When chlorine substituting for sulfur (site 5 of 5) in ordered Zr0.75Ti0.25S1.25Se0.75 (space group P3m1) (dopant: Cl, 6.67%) is calculated with r2SCAN+rVV10 (remark: doubtful), the total magnetic moment per cell is 1 μB and the maximum site-projected spin moment is 0.315 μB.
When lead substituting for aluminum (site 1 of 3) in lithium copper aluminum oxide LiCu3Al4O8 (space group C2) (1 of 8 replaced) is calculated with r²SCAN, the total magnetic moment per cell is 1 μB and the maximum site-projected spin moment is 0.429 μB.
We ran GGA-PBEsol on bismuth substituting for tin in SnGe2O6 (space group C2/c) (1 of 4 replaced) and found that its total magnetic moment per cell is 0.926 μB and its maximum site-projected spin moment is 0.156 μB.
We ran PBE+D3(BJ) on Cl substituting for S (site 2 of 7) in W4S7Te (space group P3m1) (1 in 21) (remark: doubtful) and found that its total magnetic moment per cell is 0.365 μB and its maximum site-projected spin moment is 0.060 μB.
When phosphorus substituting for oxygen in rocksalt MgO (1 of 16 replaced) is calculated with GGA-PBE, the total magnetic moment per cell is 1 μB and the maximum site-projected spin moment is 0.316 μB.
When neutral hydrogen at an interstitial site in yttrium oxide Y2O3 (space group R-3c) (simulation box of 30 atoms) is calculated with GGA-PBE, the total magnetic moment per cell is 1 μB and the maximum site-projected spin moment is 0.243 μB.
We ran GGA-PBEsol on As substituting for O (site 3 of 3) in Sn3GeO8 (space group Immm) (1 in 16) (remark: doubtful) and found that its total magnetic moment per cell is 0.407 μB and its maximum site-projected spin moment is 0.044 μB.
When a neutral magnesium vacancy defect (site 1 of 2) in magnesium zinc oxide Mg2ZnO3 (space group P-1) (simulation box of 24 atoms) is calculated with WC (remark: doubtful: the moment doesn't fit the electron count, so bands are partly filled on this k-mesh), the total magnetic moment per cell is 1.737 μB and the maximum site-projected spin moment is 0.174 μB.
When a neutral boron vacancy defect in w-BN (simulation box of 48 atoms) is calculated with DFT-LDA, the total magnetic moment per cell is 3 μB and the maximum site-projected spin moment is 0.554 μB.
We ran DFT-LDA on a neutral phosphorus vacancy defect in zincblende GaP (space group F-43m) (simulation box of 32 atoms) (remark: doubtful) and found that its total magnetic moment per cell is 0.283 μB and its maximum site-projected spin moment is 0.021 μB.
When cadmium substituting for gallium in scandium gallium nitride Sc2GaN3 (space group P-3m1) (1 of 4 replaced) is calculated with PBE+D2 (remark: doubtful), the total magnetic moment per cell is 0.292 μB and the maximum site-projected spin moment is 0.033 μB.
When a neutral Te vacancy (next to 3 Mn and 3 Sb) in a sheet of MnBiSbTe4 (28-atom cell) is calculated with GGA-PBEsol (remark: doubtful: the moment doesn't fit the electron count, so bands are partly filled on this k-mesh), the total magnetic moment per cell is 19.56 μB and the maximum site-projected spin moment is 4.015 μB.